rev-vdW-DF2 run on α-cristobalite SiO₂(101) with a single-silanol density of 4.9 nm⁻², band of the symmetric Si-C stretch of CH3 bonded to Si (mixed with the symmetric Si-O stretch of O bonded to two Si; one mode per cell) at the reacting site before the step O-SiMe3* + SiH2(NEt2)2 → O-SiH2(NEt2)* + SiMe3(NEt2) (earlier: SiMe3(NMe2) binds at O-H and loses NMe2 as HNMe2), cell area 1.6 nm² (remark: such values missed their lab check in r2SCAN+rVV10; less sure, as it couples to atoms that were held) finished: harmonic frequency ω = 579 1/cm
HSE06 run on β-Ga2O3 [C2/m], Be on Ga's site next to Zr on Ga's site, charge +1, spin 1/2, on the Ga site with 4 O at a mean 1.84 Å and the Ga site with 6 O at a mean 2.00 Å, about C1 symmetry, nucleus: Be with 4 O at 1.60 to 1.87 Å, part of the defect, 1.87 Å from the atom with the most spin finished: smallest in absolute value of the three ⁹Be principal hyperfine couplings = 0.37 MHz, middle in absolute value of the three ⁹Be principal hyperfine couplings = 3.90 MHz, largest in absolute value of the three ⁹Be principal hyperfine couplings = 3.98 MHz
r2SCAN run on a-InZnO (In:Zn = 1:2), O atom (bonded to 3 In and 2 Zn; to 2 In and 2 Zn without the defect; 3.18 Å from the defect) at an O vacancy holding one H (charge +1; as H on metal; the missing O was bonded to 3 In and 2 Zn; nearest metals Zn at 1.9 Å, In at 2.1 Å, In at 2.5 Å, In at 2.7 Å and Zn at 2.7 Å) (remark: such values missed their lab check; a learned potential made the glass) finished: ¹⁷O quadrupole coupling constant (C_Q) = 3.83 MHz, quadrupolar asymmetry = 0.08
HSE06 run on w-AlN, Hf substituting for Al adjacent to Zn substituting for Al, lowest formation energy configuration for each q (remark: its two charges lie on unlike sites or axes; not checked against measurements) finished: (0/−1) level relative to the valence band maximum = 5.37 eV, pressure coefficient of the energy separation from the VBM up to the (0/-1) level = 11 meV/GPa, d[EC − ε(0/-1)]/dP = 33 meV/GPa